Simulation summary

NaNi3O6 (space group Pmm2) by r2SCAN+U+rVV10 => formation energy -0.97 eV per atom